DFT results

When a C atom (in C3H9Si; bonded to 3 H and Si; one of 3 alike) of reacted SiHMe3 (split into C3H9Si (on O) and H (on Si)) on dried a-SiO2 slab with a free OH coverage of 1.4 nm⁻² and strained Si exposed at the surface (surface coverage 0.69 nm⁻²) is calculated with HSE06 ΔSCF on r²SCAN+rVV10 geometries (remark: not checked against measurements; one small patch, and a learned potential made the glass; the surface is metastable, as it has a lower form; other products may be lower), the core-level C 1s binding-energy shift (relative to C bonded to 3 H and Si in gaseous SiHMe3) is -0.27 eV.